Simulation summary

Within r2SCAN molecular dynamics, the recoil ejection of Hf from the surface of rearranged form of bare monoclinic HfO2(001) (PKA: Hf with 5 Hf–O bonds to the surface, depth from topmost atom: 0.92 Å, E_PKA = 15.09 eV, direction: outward normal, cell: 1.06 nm², temperature: 0 K, one trajectory) (remark: may be off, as the trajectory didn't conserve energy well) is found to have a potential energy change at 14.41 fs of 1.78 eV, a potential energy change at 26.91 fs of 3.56 eV, a potential energy change at 43.64 fs of 5.47 eV, a potential energy change at 61.62 fs of 7.31 eV, a potential energy change at 79.62 fs of 8.60 eV and a potential energy change at 104.89 fs of 10.13 eV.
Within r2SCAN molecular dynamics, one impact of a neutral 8 eV He atom on bare W(100) (incident along the normal, on a line that passes 1.81 Å from W at the top and 1.89 Å from W at the top, slab at 0 K, depths below the host's highest atom, negative above it) (remark: one trajectory, not a mean) is found to have a potential energy change at 111.9 fs of 1.05 eV.
The recoil ejection of GeH2 from the surface of H-passivated Si0.5Ge0.5(100)-2×1 (one H on every dimer atom) after an uptake of 2.4 HF/nm² (kick along the outward normal to the group GeH2 as a whole, which has 1 Ge-Si and 1 Ge-Ge bonds to the surface and whose Ge lies 2.98 Å below the highest atom, 1.22 nm² cell at 0 K, one trajectory after a recoil of 5.64 eV) was studied in r2SCAN molecular dynamics, where its potential energy change at 323.8 fs equals 4.64 eV.
Within r2SCAN molecular dynamics, one impact of a neutral 25 eV Ar atom on bare (100) face of Si with tilted dimers in p(2×2) periodicity (incidence: normal, impact parameters: 1.79 Å (first-layer Si) and 0.84 Å (Si, 1.4 Å deep), slab temperature: 0 K, depth origin: topmost host atom, positive downward) (remark: one trajectory, not a mean) is found to have a potential energy change at 36.9 fs of 8.86 eV, a potential energy change at 40.2 fs of 8.96 eV, a potential energy change at 78.7 fs of 12.92 eV, a potential energy change at 180.7 fs of 16.39 eV, a potential energy change at 297.7 fs of 12.96 eV and a potential energy change at 378.7 fs of 9.27 eV.
Within r2SCAN molecular dynamics, one impact of a neutral 4 eV Xe atom on adsorbate-free Pt(111) (incidence angle 45° from the surface normal, impact parameters 1.08 and 1.87 Å to two top-layer Pt atoms, slab at 0 K, depth measured from the topmost host atom, positive inward) (remark: one trajectory, not a mean) is found to have a potential energy change at 161.1 fs of 1.58 eV, a potential energy change at 173.1 fs of 1.51 eV, a potential energy change at 245.1 fs of 0.95 eV, a potential energy change at 281.1 fs of 0.95 eV, a potential energy change at 317.1 fs of 0.74 eV and a potential energy change at 389.1 fs of 0.43 eV.
Within r2SCAN molecular dynamics, one impact of a neutral 35 eV Ar atom on bare MgO(100) slab (incident along the normal, on a line that passes 1.09 Å from O at the top and 1.11 Å from Mg at the top, slab at 0 K, depths below the host's highest atom, negative above it) (remark: the total energy wasn't well conserved; one trajectory, not a mean) is found to have a potential energy change at 0.7 fs of -0.03 eV, a potential energy change at 5.5 fs of -0.04 eV, a potential energy change at 10.4 fs of 0.11 eV, a potential energy change at 15.2 fs of 1.28 eV, a potential energy change at 20.3 fs of 7.09 eV and a potential energy change at 24.6 fs of 14.52 eV.
Within r2SCAN molecular dynamics, one impact of a neutral 25 eV Ar atom on initially bare Cu(111), after adding 9.1 Cl per nm² (incident along the normal, on a line that passes 0.30 Å from Cu 0.5 Å below the top and 1.30 Å from Cu 2.5 Å below the top, slab at 0 K, depths below the host's highest atom, negative above it) (remark: one trajectory, not a mean) is found to have a potential energy change at 40.9 fs of 6.48 eV, a potential energy change at 58.3 fs of 7.81 eV, a potential energy change at 76 fs of 10.38 eV, a potential energy change at 92.5 fs of 11.34 eV, a potential energy change at 108.9 fs of 12.45 eV and a potential energy change at 125.1 fs of 12.47 eV.
Within r2SCAN molecular dynamics, the recoil ejection of O from the surface of (101) surface of α-cristobalite (SiO2) with 4.9 F nm⁻² (kick 50° from the outward normal at a random open azimuth to the O atom, which has 2 O-Si bonds to the surface and lies 1.42 Å below the highest atom, 1.63 nm² cell at 0 K, one trajectory after a recoil of 14.05 eV) is found to have a potential energy change at 136.83 fs of 12.26 eV and a potential energy change at 163.83 fs of 11.36 eV.